{"compound": "RbLi2PbF5", "space_group": "P4/mmm", "method": "r²SCAN", "energy separation between the two highest valence bands [eV]": 1.28}
{"compound": "Cs3Dy2ScTe6", "space_group": "C2/m", "method": "r²SCAN+rVV10", "energy separation between the two highest valence bands [eV]": 0.00}
{"compound": "C7H10AgClN2O4", "space_group": "P-1", "method": "r²SCAN+rVV10", "energy separation between the two highest valence bands [eV]": 0.70}
{"compound": "C13H13NO2", "space_group": "Cc", "method": "r²SCAN+rVV10", "energy separation between the two highest valence bands [eV]": 0.01}
{"compound": "RbLiLaBr5", "space_group": "C2/c", "method": "r²SCAN+rVV10", "energy separation between the two highest valence bands [eV]": 0.00}
{"compound": "Na3Ag3HgCl8", "space_group": "R-3m", "method": "r²SCAN", "energy separation between the two highest valence bands [eV]": 0.00}
{"compound": "In6S7", "space_group": "P21/m", "method": "r²SCAN", "energy separation between the two highest valence bands [eV]": 0.49}
{"compound": "Ba5Si2N6", "space_group": "C2/c", "method": "r²SCAN", "energy separation between the two highest valence bands [eV]": 0.00}
{"compound": "SrPd2S3", "space_group": "P41212", "method": "r²SCAN", "energy separation between the two highest valence bands [eV]": 0.02}
{"compound": "CaY2S4", "space_group": "Cmcm", "method": "r²SCAN", "energy separation between the two highest valence bands [eV]": 0.13}
{"compound": "Ca2GeP2", "space_group": "Cmc2_1", "method": "r²SCAN", "energy separation between the two highest valence bands [eV]": 0.70}
{"compound": "LaWB4", "space_group": "Pbam", "method": "r²SCAN", "energy separation between the two highest valence bands [eV]": 0.00}
{"compound": "Rb2Ge3Br8", "space_group": "C2/m", "method": "r²SCAN+rVV10", "energy separation between the two highest valence bands [eV]": 0.00}
{"compound": "silicon(IV) oxide", "space_group": "P6_522", "method": "r²SCAN", "energy separation between the two highest valence bands [eV]": 0.00}
{"compound": "K3Ti2NbO8", "space_group": "P-3m1", "method": "r²SCAN", "energy separation between the two highest valence bands [eV]": 0.11}
{"compound": "LiIrAg2H6", "space_group": "P-3m1", "method": "r²SCAN", "energy separation between the two highest valence bands [eV]": 0.00}
{"compound": "LaCuSnTeSe2", "space_group": "Cmcm", "method": "r²SCAN+rVV10", "energy separation between the two highest valence bands [eV]": 0.00}
{"compound": "C6H10INO2", "space_group": "P-1", "method": "r²SCAN+rVV10", "energy separation between the two highest valence bands [eV]": 0.02}
{"compound": "Zn3AsI2Cl", "space_group": "Pm", "method": "r²SCAN+rVV10", "energy separation between the two highest valence bands [eV]": 0.46}
{"compound": "Rb2Ga2P2S9", "space_group": "Pmn2_1", "method": "r²SCAN+rVV10", "energy separation between the two highest valence bands [eV]": 0.00}
{"compound": "Ca4As2Se", "space_group": "Fd-3m", "method": "r²SCAN+rVV10", "energy separation between the two highest valence bands [eV]": 0.00}
{"compound": "ScAlCO", "space_group": "P6_3mc", "method": "r²SCAN", "energy separation between the two highest valence bands [eV]": 0.00}
{"compound": "C9H11AlN2", "space_group": "C2/m", "method": "r²SCAN+rVV10", "energy separation between the two highest valence bands [eV]": 0.32}
{"compound": "Cu(NH3)2Br", "space_group": "C2/c", "method": "r²SCAN+rVV10", "energy separation between the two highest valence bands [eV]": 1.10}
{"compound": "C3H4N2S", "space_group": "Pbca", "method": "r²SCAN+rVV10", "energy separation between the two highest valence bands [eV]": 0.00}
{"compound": "Ba4AgTa3O12", "space_group": "Im-3m", "method": "r²SCAN", "energy separation between the two highest valence bands [eV]": 0.00}
{"compound": "barium rhenium hydride", "space_group": "Cmcm", "method": "r²SCAN", "energy separation between the two highest valence bands [eV]": 0.06}
{"compound": "BaSrDyNbO6", "space_group": "P-1", "method": "r²SCAN", "energy separation between the two highest valence bands [eV]": 0.00}
{"compound": "Li2SrCeCl8", "space_group": "P2/m", "method": "r²SCAN+rVV10", "energy separation between the two highest valence bands [eV]": 0.15}
{"compound": "Ca2PO3N", "space_group": "Pnma", "method": "r²SCAN", "energy separation between the two highest valence bands [eV]": 0.00}
{"compound": "Sr2InNbO6", "space_group": "P2_1/c", "method": "r²SCAN", "energy separation between the two highest valence bands [eV]": 0.00}
{"compound": "K2CaCd2O4", "space_group": "C2/m", "method": "r²SCAN", "energy separation between the two highest valence bands [eV]": 0.00}